First-principles data

formula & case & method & remark & E(TS) − E(adsorbed reactants) [eV] & relative TS energy (separated reactants = 0) [eV] & reverse barrier [eV] \\
\hline
H-Ge(100) surface (2×1, 1 H on each dimer atom) & etch step (*Ge)2(*GeH)GeF + H2O(g) → (*Ge)(*GeH)GeF(OH) + *GeH (H2O breaking the Ge-Ge back bond), 1.28 nm² surface cell & RPBE//r2SCAN+rVV10 & r2SCAN+rVV10 missed its lab check on barriers & 1.70 & 1.64 & 0.86 \\